Computed values

diamond cubic Si [Fd-3m], In on Si's site next to interstitial Si, charge 0, spin 1/2, about Cs symmetry, nucleus: Si with 5 Si at 2.33 to 2.56 Å, 2.56 Å from the atom with the most spin, mean of 2 alike; HSE06 (remark: probably depends on the cell's size); Voronoi spin population of the atom: 0.029 electrons; s-projected spin magnetization within the atom's PAW sphere: 0.004 electrons; p-orbital spin population in the atom's PAW sphere: 0.004 electrons; d-projected spin magnetization within the atom's PAW sphere: 0.003 electrons
β-Si3N4 [P63/m], Fe incorporated on the Si sublattice (FeSi), charge 0, spin 2, about Cs symmetry, nucleus: Si with 4 N at 1.73 to 1.74 Å, 3.02 Å from the atom with the most spin; HSE06 (remark: the ground state is unsure); Voronoi spin population of the atom: 0.007 electrons; s-projected spin magnetization within the atom's PAW sphere: 0.001 electrons; p-orbital spin population in the atom's PAW sphere: 0.002 electrons; d-projected spin magnetization within the atom's PAW sphere: 0.001 electrons
hafnium oxide (HfO2) [Pca21], C–vacancy defect pair (CO–VO), charge -1, spin 1/2, on the O site with 3 Hf at a mean 2.10 Å and the O site with 4 Hf at a mean 2.18 Å, about C1 symmetry, nucleus: Hf with 6 O at 2.09 to 2.29 Å and 1 C at 2.13 Å, 6.33 Å from the atom with the most spin; PBEsol on HSE06 geometries (remark: this charge is never the stable one; the electron may be partly the host's own); Voronoi spin population of the atom: 0.020 electrons
3C-SiC [F-43m], O–vacancy defect pair (OC–VSi), 3C polytype, charge -1, spin 1/2, about Cs symmetry, nucleus: Si with 4 C at 1.83 to 1.91 Å, 1.83 Å from the atom with the most spin; HSE06; Voronoi spin population of the atom: 0.006 electrons; s-projected spin magnetization within the atom's PAW sphere: -0.003 electrons; p-orbital spin population in the atom's PAW sphere: -0.008 electrons; d-projected spin magnetization within the atom's PAW sphere: 0.010 electrons
low quartz (SiO2), N–N defect pair (NO–NO), charge +1, spin 1/2, about C1 symmetry, nucleus: Si with 3 O at 1.58 to 1.61 Å and 1 N at 1.81 Å, 1.81 Å from the atom with the most spin; PBEsol on HSE06 geometries; Voronoi spin population of the atom: 0.007 electrons